Simulation summary

* Ca$_{3}$Mn$_{3}$O$_{12}$SrTi (Amm2): r2SCAN+U shifted to the HSE06 gap theoretical blueshift of the absorption onset from the bandgap 0.58 eV, direct absorption edge (α = 10 μm⁻¹) 2.89 eV, α$_{dir}$(589 nm) 0.0056 per μm, ideal PCE at 0.5 μm absorber thickness (direct transitions only) 9.5 %
* CdKP (P4/nmm): r2SCAN+rVV10 theoretical energy band gap 1.02 eV
* cobalt digermanide (CoGe$_{2}$) (Cmce): r2SCAN atomic volume 14.1 Å3/atom
* C$_{13}$H$_{13}$F$_{3}$N$_{2}$O$_{2}$ (P$\bar{1}$): r2SCAN+rVV10 hole effective mass at 16° from the normal to the bc plane 13 mₑ, hole effective mass m$_{h}$* at 15° from [010] 29 mₑ
* RuSc$_{4}$Zn$_{3}$ (P4/mmm): r2SCAN maximum ρλ over the transport axes 12.1 ×10⁻¹⁶ Ω m²
* GeLi$_{2}$MnO$_{4}$ (Pmn2$_{1}$): r2SCAN+U Néel transition temperature 7.0 K, mean-field ordering temperature 13 K, Weiss constant θ -19 K, bandwidth of spin-wave excitations 1.6 meV, maximum spin-wave velocity 0.96 km/s
* Al$_{3}$HfPt$_{4}$ (R$\bar{3}$m): r2SCAN hafnium 5d occupation number per atom 2.9, hafnium 5d band centre (filled states only, Fermi level at zero) -3.11 eV, platinum 5d occupation number per atom 9.0, platinum 5d band centre (filled states only, Fermi level at zero) -4.48 eV, aluminum 3p occupation number per atom 2.3, aluminum 3p band centre (filled states only, Fermi level at zero) -4.95 eV
* Cu$_{2}$MgSbSe$_{4}$ (I$\bar{4}$2m): r2SCAN+rVV10 unscreened plasma energy of the conduction electrons 1.82 eV, minimum Drude plasma frequency over polarization directions 1.24 eV, lowest plasmon excitation energy 16.02 eV, interband threshold energy E$_{ib}$ 0.47 eV, α$_{s}$ (opaque sample) 71 %, visible light transmittance of a 10 nm film 48 %